Calculated properties

Compound  Space group  Case  Theory  Remark  Result
gallium nitride (GaN)  -  Ga-site vacancy, charge state 0, total spin 3/2, approximate point group C3v  DD-PBE0 on HSE06 geometries  -  net spin on all the Ga atoms -0.04 electrons; net spin on all the N atoms 3.04 electrons
monoclinic IGZO (InGaZnO4)  P2/m  substitutional P impurity at the O site, Ga/Zn row ordering, 0 charge state, spin-1/2, at the oxygen site with 2 Ga and 2 Zn neighbors at 2.03 Å on average, near-Cs symmetry  PBEsol on HSE06 geometries  this charge is never the stable one  net spin on all the Ga atoms 0.01 electrons; net spin on all the In atoms 0.01 electrons; net spin on all the O atoms 0.37 electrons; net spin on all the P atoms 0.49 electrons; net spin on all the Zn atoms 0.12 electrons
beta-gallium oxide  C2/m  substitutional Na impurity at the Ga site, q = -1, S = 1/2, 6-fold coordinated Ga site with a mean O–Ga distance of 2.00 Å, approximate C1 symmetry  HSE06 hybrid DFT  -  net spin on all the Ga atoms -0.01 electrons; net spin on all the Na atoms 0.00 electrons; net spin on all the O atoms 1.01 electrons